DFT results

1. isolated system of one neutral bromine atom and one neutral rhenium atom, pair energy minus the sum of the isolated-atom energies, lowest state found: scalar-relativistic r2SCAN (remark: not checked against measurements) potential energy of interaction with the atoms 0.8 Å apart 540.4 eV, potential energy of interaction with the atoms 0.9 Å apart 334.0 eV, potential energy of interaction with the atoms 1 Å apart 210.5 eV
2. Mo₃Al₂C (P4₁32), structure optimized with r2SCAN: HSE06 + Boltzmann transport with a constant mean free path (remark: not checked against measurements) Δρ⊥/ρ0 (orbital, averaged over three axes, Bλ = 100 T·nm) 3.8 %, Δρ⊥/ρ0 (orbital, averaged over three axes, Bλ = 1000 T·nm) 89 %, orbital LMR at B × MFP = 100 T nm (mean of three axes) 2.1 %, orbital LMR at B × MFP = 1000 T nm (mean of three axes) 30 %
3. Cl on O's site in amorphous In-Ga-Zn oxide (In:Ga:Zn = 5:1:6), at an O site originally bonded to Zn at 1.91 Å, Zn at 1.93 Å, Zn at 1.94 Å, Zn at 1.98 Å: HISS (remark: a learned potential made the glass; not checked against measurements; one site in one model) O vacancy filling energy relative to ½Cl₂ (q = 0 empty, q = +1 filled, EF at the CBM, negative if exothermic) -1.71 eV, O vacancy filling energy relative to ½Cl₂ (q = +2 empty, q = +1 filled, EF at the CBM, negative if exothermic) -2.75 eV
4. ferroelectric orthorhombic hafnium(IV) oxide, Cu interstitial migration, path: the lowest for long-range travel along one line, charge +2: r2SCAN (remark: not checked against measurements) diffusion barrier 1.89 eV, volume of migration, defined as +∂Em/∂p 2.3 Å3
5. nickel monoaluminide (Pm-3m), step edge parallel to [1-10] between (110) terraces, unreconstructed single-layer step, vicinal (2 2 -1) surface, terrace width 5.7 Å, most stable edge termination in PBEsol at mid-range chemical potentials, lowest-coordinated atom 7-fold Al, excess of 0.5 Al atoms per period relative to bulk plus terraces: r2SCAN+rVV10 on rescaled PBEsol geometries (remark: such dipoles came out smaller than the few measured ones) dipole moment per step-edge period μ_step (positive for a work function decrease) 0.256 D
6. one Sc atom on suspended single-layer 1H-WS₂ containing one W vacancy: HSE06+rVV10 on r2SCAN+rVV10 geometries (remark: the same calculation in r2SCAN+rVV10 missed its lab check) binding energy at the most stable site, relative to the free atom (positive = bound) 11.30 eV, energy at the most stable site relative to an adatom on the pristine sheet -9.87 eV
7. the aqueous reaction HBr + Ta(O)(OH)2(OTa(O)(OH)2) → Ta(O)Br(OH)2 + Ta(O)(OH)3, undissociated molecules at 1 mol/L in pure water, no explicit solvent: r2SCAN-D4/SMD//B3LYP-D4 (remark: checked against only a few measurements) reaction Gibbs energy ΔrG at 25 °C -10.9 kJ/mol
8. amorphous mixed oxide of indium, gallium and zinc in the atomic proportions 4:1:1, O atom (bonded to 3 In; 3.98 Å from the defect) at interstitial H (charge -1; as a hydroxyl; nearest metals In at 2.4 Å, In at 2.4 Å, In at 2.5 Å, In at 2.9 Å and Ga at 3.0 Å): LAK on r2SCAN geometries (remark: such values missed their lab check; a learned potential made the glass; metals trap two of the electrons, and in HSE06 such forms are almost never as stable as charge +1; includes a lasting rearrangement of the glass) ¹⁷O quadrupolar coupling constant C_Q 4.19 MHz